Q: What does PW6B95-D3(BJ)//ωB97X-D3(BJ) give for the insertion ReCl5(g) + SiF2(g) → Re(SiClF2)Cl4(g) (remark: the same calculation in ωB97M-V missed its lab check on transition metals' reaction enthalpies; strong spin-orbit coupling is left out)?
A: The molar reaction enthalpy Δ_rH at T = 298 K is -196.9 kJ mol⁻¹.

Q: What does ωB97X-D3(BJ) give for the transition state for conversion of PtF5I and HI into PtF4I2 and HF by homogeneous vapor-phase protonolysis (triplet pathway, step 2 of 2)?
A: The unsigned imaginary frequency ν_i is 87 cm-1, the F···I separation in the shorter of the additional bonds joining the reactants is 2.38 Å, the Mayer bond order of the shorter additional F-I bond between the two reactants is 0.38, the length of the longer additional bond between the reactants (F-I) is 2.76 Å, the F–I Mayer bond order (longer extra bond linking the reactants) is 0.16 and the F–H distance for the extra bond between the two reactants is 1.53 Å.

Q: What does r²SCAN on HSE06 geometries give for a S–N defect pair (SO–NO) in B4 zinc oxide (charge 0, spin 1/2, about Cs symmetry, nucleus: Zn with 2 O at 1.95 Å, 1 N at 1.98 Å and 1 S at 2.26 Å, 1.98 Å from the atom with the most spin)?
A: The ⁶⁷Zn quadrupolar coupling constant C_Q is 18.5 MHz and the spin density integrated over the atom's Voronoi cell is 0.038 electrons.

Task: estimate the DD-PBE0 on HSE06 geometries result for a Ga–Cl defect pair (GaAl–ClO) in α-alumina (R-3c) (charge +2, spin 1/2, about C1 symmetry, nucleus: O with 3 Al at 1.87 to 2.04 Å and 1 Ga at 2.11 Å, 2.64 Å from the atom with the most spin) (remark: the sign means little, as η is near 1).
Answer: oxygen-17 quadrupole coupling constant (QCC) 2.00 MHz

Q: What does TASK give for a near-interface Ga dangling bond (three N neighbours) with an extra H, Si3N4 on GaN(1-100) (0.6 Å deep in GaN, measured from interface 1) (remark: one site in one model; shallow levels aren't counted; a lower structure may be missing; the carrier is trapped on other atoms nearby)?
A: The stable charge state at the VBM of GaN is 1 e and the charge state with the lowest formation energy for E_F at the CBM of GaN is 0.00 e.

Task: estimate the HSE06 ΔSCF on HSE06+D3(BJ) geometries result for a Hf atom (bonded to 5 O at 2.03 to 2.13 Å; 2.0 Å from the defect's centre; 2.3 Å into the amorphous HfO2 from the interface) at an O vacancy (charge 0; 1.5 Å into the amorphous HfO2 from the interface) in a stack of non-crystalline HfO2 on top of a single WSe2 monolayer (remark: atoms' shifts narrowly missed their lab check; one small model of the interface; the frozen core made Hf's shifts 21% too large in test molecules).
Answer: Hf 4f binding energy shift relative to the average inside the defect-free amorphous HfO2 -0.86 eV

Task: estimate the PBEsol with spin-orbit coupling result for single-layer α-In2Se3-structured AlInSe3 with atomic planes Se/Al/Se/In/Se from the bottom up (reversed form (fourfold metal above) on the polar form's lattice, polar form being the one with its fourfold metal below) (remark: not checked against measurements).
Answer: E_v relative to the top-surface vacuum level (maximum at k = 0.33 × ΓM from Γ) -5.228 eV and Γ-point CB edge position vs. top vacuum level -3.880 eV

Task: estimate the r2SCAN result for substitutional Y on the Al site (YAl) in CuAl2 (copper dialuminide) (I4/mcm).
Answer: atomic magnetic moment of yttrium 0 Bohr magnetons, relaxation volume 15.2 Å^3, closest Y-Cu contact 2.87 Å and closest Y-Al contact 2.92 Å

Q: What does ωB97X-D3(BJ) give for the insertion WO2Cl2(g) + SiHCl(g) → WO2(SiHCl2)Cl(g)?
A: The W Hirshfeld charge (product) is 0.67 e and the Si Hirshfeld charge (product) is 0.26 e.

Q: What does r²SCAN+rVV10 give for the clean Mo(211) surface after uptake of 16.5 N atoms/nm² (surface unit cell of 0.97 nm²) (remark: a rebuilt layer, which a real surface needn't reach; its electronic state is in doubt; r2SCAN+rVV10's magnetism here may be an artefact)?
A: The back-bond scission count per cell is 9.

Q: What does HISS give for a N vacancy (VN) in zinc-blende boron nitride (M_tot = 0 μ_B at q = +1, M_tot = 1 μ_B at q = 0) (remark: such values missed their lab check)?
A: The free-to-bound emission linewidth at 0 K (electron capture in charge state +1) is 0.46 eV and the emission FWHM at 0 K for hole capture in charge state 0 is 0.80 eV.

Q: What does r2SCAN give for a Pt–B defect pair (PtSi–BSi) in diamond cubic silicon (M_tot = 0 μ_B at q = +1, M_tot = 1 μ_B at q = 0) (remark: from an extrapolated curve; such barriers missed their lab check, and real ones can be far lower)?
A: The electron capture barrier E_b (classical, CCD, initial charge state q = +1) is 1.06 eV.

Task: estimate the r2SCAN result for an In atom (bonded to 5 O; 2.09 Å from the defect) at an O vacancy (charge +2; the missing O was bonded to 1 In and 2 Zn; nearest metals Zn at 2.0 Å, In at 2.1 Å, Zn at 2.4 Å, Zn at 3.4 Å and Zn at 3.4 Å) in a-In-Zn-O (cation ratio In:Zn = 1:1) (remark: such values missed their lab check, which had only other elements; a learned potential made the glass; includes a lasting rearrangement of the glass).
Answer: ¹¹⁵In C_Q -202 MHz and η_Q 0.68

Task: estimate the r²SCAN+rVV10 result for an isolated Zn adatom at a close-packed step edge of W(110) (remark: this method missed its lab check on barriers; the slab's magnetism may be an artefact).
Answer: upper-terrace diffusion barrier (hopping) 0.326 eV, barrier to adatom hopping along the ascending step edge, on the lower terrace side 0.381 eV, activation energy for hopping down over the step edge, starting at the upper edge 0.463 eV and excess energy of the hop-down transition state over the terrace-hop transition state 0.194 eV

Q: What does HSE06 on r²SCAN+rVV10 geometries give for ferroelectric orthorhombic (Pca2_1) ZrO2 with 1.56% uncompensated oxygen vacancies (per O site) ((111) film at -2% biaxial strain, Zr32O63 cell, lowest unconstrained path found for polarization reversal in 32 formula units) (remark: not checked against measurements; a path that begins at a vacancy wasn't tried)?
A: The switching barrier E_b is 29.5 meV per formula unit.

Task: estimate the r²SCAN+rVV10 result for the band of the O-H stretch of hydrogen-bonded OH bonded to two Zn (one mode per cell) at the reacting site after the step O-HfCl3* + H2O → O-HfCl2(OH)* + HCl (earlier: HfCl4 binds at O-H and loses Cl as HCl) on amorphous InGaZnO4 surface model (OH coverage = 6.9 nm⁻²) (1.2 nm² supercell) (remark: not checked against measurements; one small patch, and a learned potential made the glass; other bonds also changed, which the equation doesn't show; the product may have lower forms).
Answer: I_IR per cell (E ⊥ surface) 28 km/mol